Calculated properties

## free-standing HfO2 slab (parent phase: tetragonal P42/nmc, orientation: (110), cation layers: 3), indexing cell: 3.6 × 3.6 × 5.2 Å, adsorbates: none
r²SCAN+rVV10 results
remark: not checked against measurements; the film left that phase as it relaxed, and what it became depends on the search
excess normal force per unit width per face along the 5.04 Å cell edge (positive in tension): 0.53 N/m
surface excess stress per side of the slab, at right angles to the 5.04 Å cell axis (negative if compressive): 1.32 N/m
magnitude of the excess shear force per unit length per face along the 5.04 Å cell edge: 0.03 N/m

## substrate-free Hf0.5Zr0.5O2 film with a thickness of 8 cation layers, cut parallel to the (101) plane of the polar Pca21 crystal, c-axis polarization, alternating hafnium and zirconium planes, H2O uptake of 1 per 37 Å² per side
r²SCAN+rVV10 results
remark: not checked against measurements; includes the effect of the field from its faces' net charge; it may have no barrier to the lower form; only metastable
excess normal force per unit width per face along the 5.04 Å cell edge (positive in tension): -2.87 N/m
surface excess stress per side of the slab, at right angles to the 5.04 Å cell axis (negative if compressive): 1.27 N/m
magnitude of the excess shear force per unit length per face along the 5.04 Å cell edge: 0.50 N/m